Ni₄AgAuSn₂ (P4/mmm), under biaxial strain of +1.5% in the (001) plane by DFT (PBE) -> strain normal to the (001) plane -2.585 %
Fe₂Ni (P3̄m1), -3.6% (0001) biaxial strain, out-of-plane dimension fixed by DFT (PBE) -> mean distance to the nearest neighbour 2.373 Å, shortest distance from Ni to its first shell of neighbours 2.403 Å, longest distance from Ni to its first shell of neighbours 2.461 Å
CaMgZn₄As₄ (P2/m), shear strain of +2.25% between the [100] and [010] directions by HSE06@PBE -> calculated smallest direct gap 0.907 eV
MgCdPI (P3m1), under biaxial strain of +1% in the (0001) plane by PBEsol+D3(BJ) -> energy relative to the unstrained cell 2.094 meV/atom, mean in-plane stress, positive in tension 1.151 GPa
Ni₃AgCu₂Sn₂ (Cmmm), +1.6% (100) biaxial strain, out-of-plane dimension fixed by r2SCAN meta-GGA -> calculated band gap 0.0 eV
InGaP2 (P4/mmm) by DFT (PBE) (remark: doubtful) -> mean Fermi velocity 9.672 10⁵ m/s
BiSb (bismuth antimonide) (P2/m) by PBE+D4 -> energy of formation 0.0 eV per atom
Co₄HfZrSi₄ (P4/mmm), ε_[110] = +2.4%, uniaxial by PET-OMat-S (machine-learned potential) -> volume 14 Å³ per atom
Sn₄ZrSe₉Te (P3m1) by PBE+D3(BJ) -> density 6.039 g/cm³, mean distance to the nearest neighbour 2.733 Å, lattice constant a 3.827 Å, mean distance from the Sn site to its 6 nearest neighbours 2.749 Å
Ti2Pt2GeSi (R3m), +1.6% biaxial strain in the (0001) plane by PW91 (remark: doubtful: it includes the strain energy of another functional's geometry) -> energy relative to the unstrained cell 8.037 meV/atom
GeHf₂N₄ (Pm) by HSE06@PBE -> calculated band gap 2.5 eV
TiSnSe₄, isolated sheet, +4.8% in-plane biaxial strain by PET-OMat-S (machine-learned potential) -> energy relative to the unstrained cell 34.80 meV/atom, mean in-plane stress, positive in tension 2.555 N/m